At the DFT (r2SCAN) level, tetragonal Zr₂TiO₆ (zirconium titanium oxide) (space group P4₂/mnm) (remark: without LO-TO splitting) shows a top optical phonon of 790 cm⁻¹.
At the hybrid DFT (HSE06) level, hexagonal KZn₄SbO₇ (space group P6₃mc) (temperature: 300) shows a lattice thermal conductivity along c at 300 K by the Boltzmann equation in HSE06 of 5.40 W/(m K).
At the the bands' velocities (r2SCAN, with PBEsol's spin-orbit correction) level, orthorhombic Ba₂Au₃Si (barium gold silicide) (space group Imm2) (spin-orbit: if heavy) shows a plasma energy in r2SCAN, with any correction for spin-orbit coupling of 2.70 eV.
According to DFT (r2SCAN), rhombohedral Sc₄S (scandium sulfide) (space group R3̄m) (remark: the magnetic order is undecided) has a net moment of 0.00 μB per atom.
According to hybrid DFT (HSE06), monoclinic AgCuTiTe₃ (silver copper titanium telluride) (space group C2/m) has a computed band gap of 0.53 eV.
According to r2SCAN with independent particles and HSE06's gap, at long wavelengths, tetragonal Rb₃Nb(O₂)₄ (space group I4̄2m) (gap: HSE06, wavelength: 589, thickness: 500) has a long-wave refractive index by independent particles of 1.691 and a long-wave birefringence by independent particles of 0.070.
According to DFT (r2SCAN), hexagonal Cs₂SnGe₃O₉ (space group P6₃/m) has a lattice thermal conductivity in its best direction at 300 K by the Boltzmann equation in r2SCAN of 2.36 W/(m K).
At the DFT (r2SCAN) level, LaBiSe (space group P4/nmm) shows a shear modulus of 38 GPa and a Young's modulus of 94 GPa.
At the DFT (r2SCAN) level, tetradymite-type Hf₂PTe₂ shows a shear modulus of 22 GPa and a Young's modulus of 54 GPa.
According to Boltzmann equation in r2SCAN+rVV10, monoclinic MgBe₂Te₃ (magnesium beryllium telluride) (space group Cc) (temperature: 300, grain: 1) has a mean lattice thermal conductivity at 300 K by the Boltzmann equation in r2SCAN of 15.45 W/(m K), a lattice thermal conductivity in its worst direction at 300 K by the Boltzmann equation in r2SCAN of 14.65 W/(m K), a ratio of the best direction's lattice thermal conductivity to the worst's at 300 K by the Boltzmann equation in r2SCAN of 1.09, a mean width of the phonons, as a share of their frequency, at 300 K by the Boltzmann equation in r2SCAN of 0.54 %, a share of the lattice thermal conductivity that is tunnelling between modes at 300 K by the Boltzmann equation in r2SCAN of 0.72 % and a mean lattice thermal conductivity in grains of 1 nm at 300 K by the Boltzmann equation in r2SCAN of 0.490 W/(m K).
At the hybrid DFT (HSE06) level, dolomite-type SrSn(BO₃)₂ shows a computed least direct gap of 6.33 eV, a computed band gap with spin-orbit coupling of 5.80 eV, a density of 4.51 g/cm³ and an energy above competing phases of -15 meV/atom.
According to DFT (r2SCAN), monoclinic Tl₂Cu₂ZrS₄ (thallium copper zirconium sulfide) (space group C2/m) has an electronic permittivity by r2SCAN of 11.20.
According to r2SCAN+rVV10, the tetragonal Sc-Mg-In compound Sc₄MgIn₃ (001) surface (space group I4/mmm) has a surface energy of 1.56 J/m².
At the r2SCAN+rVV10 level, the (120) surface of orthorhombic AgMg₂InSe₄ (silver magnesium indium selenide) (space group Pmn2₁) shows a surface energy of 0.52 J/m².
At the AMSET without the carriers' screening of phonons (r2SCAN's bands fitted to HSE06's, with spin-orbit coupling) level, Mg2SeS (space group P-4m2) shows a share of polar phonons in the pure crystal's scattering of electrons at 600 K of 96 %, a ratio of the best axis's peak power factor with electrons at 600 K by AMSET to the worst axis's at that doping of 1.1, a peak power factor with electrons at 600 K by AMSET along the best axis of 3.0 μW/(cm K²), a conductivity with 10¹⁹ electrons per cm³ at 600 K by AMSET of 52 S/cm and a mobility with 10¹⁹ electrons per cm³ at 600 K by AMSET of 32 cm²/(V s).
According to DFT (r2SCAN), tetragonal Co-Zn compound CoZn₂ (space group I4₁/amd) has a density of 8.28 g/cm³, an energy above competing phases of 46 meV/atom, a cohesive energy of 2.58 eV/atom and a states at Fermi level of 0.42 per eV per atom.
According to HSEsol, double perovskite Sr2AlTaO6 (space group Fm-3m) has an energy of formation of -3.29 eV per atom.
At the DFT (r2SCAN) level, the (012) surface of CaMo5O8 (space group P21/c) shows a surface energy of 2.08 J/m².
According to QSGW, rhombohedral MgHfO₃ (magnesium hafnium oxide) (space group R3c) has a computed band gap of 8.78 eV.
At the DFT (r2SCAN) level, monoclinic Ba₃Zn₂P₄ (barium zinc phosphide) (space group C2/m) (remark: without scattering by electrons) shows a lattice thermal conductivity along a at 300 K by the Boltzmann equation in r2SCAN of 1.89 W/(m K), a lattice thermal conductivity along b at 300 K by the Boltzmann equation in r2SCAN of 2.47 W/(m K), a lattice thermal conductivity along c at 300 K by the Boltzmann equation in r2SCAN of 1.73 W/(m K), a mean lattice thermal conductivity with one isotope of each element at 300 K by the Boltzmann equation in r2SCAN of 2.07 W/(m K) and a lattice thermal conductivity in its best direction at 300 K by the Boltzmann equation in r2SCAN of 2.47 W/(m K).
According to DFT (r2SCAN), Sr2Ca2Bi2O (space group I4/mmm) (gap: HSE06, wavelength: 248, thickness: 500) has a computed Kane energy of the transition across the least direct gap of 4.70 eV.
At the r2SCAN+rVV10 level, rhombohedral Sr₂TeBr₂ (space group R3̄m) shows a bulk modulus of 19 GPa.
According to hybrid DFT (HSE06), orthorhombic NdBiAl₂O₆ (neodymium bismuth aluminum oxide) (space group Imm2) (remark: 4f levels left out) has a computed least direct gap of 4.47 eV.
At the rev-vdW-DF2 level, NdPa2O6 (space group P-3m1) shows a volume of 13.7 Å³ per atom.